First-principles data

* Zr2Au4Ag3 (C2/m): PET-MAD-S 1.6 (machine-learned potential) compression modulus 116 GPa